Simulation summary

Compound, Case, Functional, Remark, Result
hydrogen-terminated silicon (100)-(2×1) with one hydrogen atom at each end of every dimer, "band of the antisymmetric Mo-Cl stretch of Cl bonded to Mo (the lower in wavenumber of 2 such; one mode per cell) at the reacting site after the step Si-H* + MoCl5 → Si-MoCl4* + HCl, 1.2 nm² cell", r2SCAN+rVV10, "not checked against measurements; this method's intensities are noisy on Si and Ge, and weak ones by twofold or more; the product may have lower forms", IR intensity per cell from the dynamic dipole normal to the surface 0.5 km/mol
"HfO2(-111) (monoclinic, hydroxylated, terminal OH 2.3/nm², bridging OH 2.3/nm²)", "band of the skeletal bend at Hf bonded to F and six O (mixed with the Hf-O stretch of OH bonded to two Hf; skeletal bend at OH bonded to two Hf; the 4th highest in wavenumber of 4 such; one mode per cell) at the reacting site after the step O-H* + WF6 → O-WF5* + HF, 1.3 nm² cell", PBEsol, "not checked against measurements; the product may have lower forms; less sure, as it couples to atoms that were held; rough, from few k-points", in-plane infrared intensity I_x + I_y per cell 86 km/mol
amorphous SiO2 with 4.1 OH/nm², "band of the symmetric C-H stretch of CH3 bonded to Si (one mode per cell) at the reacting site after the step O-H* + SiMe2(NMe2)2 → O-SiMe(NMe2)2* + CH4, 1.5 nm² cell", r2SCAN+rVV10, "not checked against measurements; one small patch, and a learned potential made the glass; the product may have lower forms", IR intensity per cell from the dynamic dipole normal to the surface 0.7 km/mol
bare β-Si3N4(0001), "band of the twist of CH2 bonded to C and N (mixed with the wag of CH2 bonded to C and N; the higher in wavenumber of 2 such; 3 modes per cell) at the reacting site after the step Hf(NEtMe)4 → Hf(NEtMe)3* + NEtMe*, 1.5 nm² cell", PBEsol, not checked against measurements; the product may have lower forms, IR intensity per cell from the dynamic dipole normal to the surface 1.0 km/mol